First-principles data

| Compound | Space group | Case | Theory | Remark | Result |
|---|---|---|---|---|---|
| WMoRuCo5 | C2 | -2.4% uniaxial strain along [010], other dimensions held | GGA-PBEsol | - | density of states within about 0.4 eV of the Fermi level 0.883 states/eV per atom; energy relative to the unstrained cell 11.70 meV/atom; uniaxial stress, positive in tension -13.90 GPa |
| Nb12O29 | C2/m | - | r²SCAN | - | density of states within about 0.4 eV of the Fermi level 0.177 states/eV per atom |
| chromium titanium aluminium carbide | P6_3/mmc | +2% strain along [0001], no Poisson relaxation | HSE | - | density of states within about 0.4 eV of the Fermi level 0.252 states/eV per atom; spin polarisation near the Fermi level 11.29 %; largest spin moment on one atom 2.186 μB |
| IrNi3Ag6Al2 | P3m1 | - | r²SCAN | - | density of states within about 0.4 eV of the Fermi level 0.560 states/eV per atom |
| Ta5Mo3 | P4/mmm | - | GGA-PBEsol | doubtful: it relaxed to a cell whose proportions differ from the given one's by over 8% | density of states within about 0.4 eV of the Fermi level 0.887 states/eV per atom; shear modulus (Hill average) 63.89 GPa; Young's modulus (Hill average) 175.6 GPa; elastic constant C11 370.0 GPa; elastic constant C12 161.4 GPa; elastic constant C13 168.2 GPa |
| Mo2IrNiSi2 | F-43m | - | TPSS | - | density of states within about 0.4 eV of the Fermi level 0.952 states/eV per atom |
| Hf4NbS8Te2 | P3m1 | under uniaxial strain of +1% in the [11-20] direction | HSE | - | density of states within about 0.4 eV of the Fermi level 0.247 states/eV per atom |
| FePd8 | I4/mmm | FM | GGA-PBEsol | - | density of states within about 0.4 eV of the Fermi level 1.074 states/eV per atom; spin polarisation near the Fermi level -16.07 %; largest spin moment on one atom 3.280 μB |
| ordered Hf0.5Zr0.5V2 | Cm | with the lattice vectors of ZrTaV4 | r2SCAN+SOC | - | density of states within about 0.4 eV of the Fermi level 1.614 states/eV per atom |
| InSb | Pmna | - | r2SCAN+SOC | - | density of states within about 0.4 eV of the Fermi level 0.496 states/eV per atom |
| CuAgC8As6 | Cm | - | GAM | - | density of states within about 0.4 eV of the Fermi level 0.236 states/eV per atom |
| FePtPd3Ir3 | Pmm2 | spiral order, spins rotating in 120° steps | GGA-PBEsol | - | density of states within about 0.4 eV of the Fermi level 1.145 states/eV per atom; largest spin moment on one atom 2.851 μB; energy relative to the parallel start -34.45 meV per Fe atom |
| Nb5Ir7 | Pmm2 | +3.6% (001) biaxial strain, out-of-plane dimension fixed | GGA-PBEsol | - | density of states within about 0.4 eV of the Fermi level 0.891 states/eV per atom; energy relative to the unstrained cell 73.63 meV/atom; mean in-plane stress, positive in tension 19.57 GPa |
| WGa | I41/amd | - | GGA-PBEsol | - | density of states within about 0.4 eV of the Fermi level 0.595 states/eV per atom |
| MgAgZn2Se4 | Ama2 | - | LDA | - | density of states within about 0.4 eV of the Fermi level 0.383 states/eV per atom |
| Y3InN2 | P6_3/mmc | at 16 gigapascals | r²SCAN | - | density of states within about 0.4 eV of the Fermi level 0.319 states/eV per atom |
| Zr5Ti3Co2Ag6 | I4mm | at 5 gigapascals | GGA-PBEsol | - | density of states within about 0.4 eV of the Fermi level 1.049 states/eV per atom; spin polarisation near the Fermi level 2.41 %; largest spin moment on one atom 0.462 μB |
| Ti3IrCo2 | P-3m1 | under uniaxial strain of +3% in the [1-100] direction | TASK | - | density of states within about 0.4 eV of the Fermi level 0.548 states/eV per atom; spin polarisation near the Fermi level 54.28 %; largest spin moment on one atom 1.684 μB |
| Pt2NiZn | I4/mmm | FM | r²SCAN | - | density of states within about 0.4 eV of the Fermi level 0.637 states/eV per atom; spin polarisation near the Fermi level -58.11 %; largest spin moment on one atom 1.034 μB |
| BaGaP2O8 | C2/m | - | LAK | - | density of states within about 0.4 eV of the Fermi level 0.675 states/eV per atom |
| Ni8As2P | C2/m | -0.8% isotropic strain within the (001) plane | GGA-PBEsol | - | density of states within about 0.4 eV of the Fermi level 0.567 states/eV per atom; energy relative to the unstrained cell 1.096 meV/atom; mean in-plane stress, positive in tension -1.986 GPa |
| BaSrCaFeO6 | P4/nmm | - | r2SCAN+rVV10 | - | density of states within about 0.4 eV of the Fermi level 0.338 states/eV per atom; spin polarisation near the Fermi level -88.33 %; largest spin moment on one atom 2.392 μB |
| Zr4S2Se5Te | P3m1 | -1.5% isotropic strain within the (0001) plane | r2SCAN+rVV10 | - | density of states within about 0.4 eV of the Fermi level 0.185 states/eV per atom |
| Mn2Fe2PdPt5Ni6 | Fmm2 | - | BEEF-vdW | - | density of states within about 0.4 eV of the Fermi level 0.747 states/eV per atom; spin polarisation near the Fermi level -26.82 %; largest spin moment on one atom 3.701 μB |
| W2Sn3SSe9 | P3m1 | - | rev-vdW-DF2 | - | density of states within about 0.4 eV of the Fermi level 0.317 states/eV per atom |
| In8O8Te3S | P4/mmm | - | HSE | - | density of states within about 0.4 eV of the Fermi level 0.129 states/eV per atom |
| WNb3S7Te | Pm | - | HSE | - | density of states within about 0.4 eV of the Fermi level 0.373 states/eV per atom |
| ZrB12 | Fm-3m | +1% biaxial strain in the (001) plane | GGA-PBEsol | - | density of states within about 0.4 eV of the Fermi level 0.102 states/eV per atom; energy relative to the unstrained cell 2.493 meV/atom; mean in-plane stress, positive in tension 5.134 GPa |
| W3Ti2Si2C7 | R3m | - | GGA-PBEsol | - | density of states within about 0.4 eV of the Fermi level 0.401 states/eV per atom |
| Ag2PdAuSn2 | P4/nmm | - | GGA-PBEsol | - | density of states within about 0.4 eV of the Fermi level 0.327 states/eV per atom |
| Ni7PtSn8 | P-3m1 | - | HSE | - | density of states within about 0.4 eV of the Fermi level 0.343 states/eV per atom |
| Cr2TaNb2N5 | P1 | - | HSE | - | density of states within about 0.4 eV of the Fermi level 0.229 states/eV per atom; spin polarisation near the Fermi level -16.55 %; largest spin moment on one atom 2.427 μB |